Simulation summary

Calculations on a neutral Si-on-N antisite in willemite-II Si3N4 [I-43d] (28-atom cell) with HSE06@PBE yield a calculated widest gap near the Fermi level of 2.051 eV, a calculated gap between filled and empty levels of 1.224 eV, a net spin moment of the cell of 1 μB and a largest spin moment on one atom of 0.233 μB. Experimentally, undoped Si3N4 (amorphous) has a band gap of 5.0 eV (approximate value).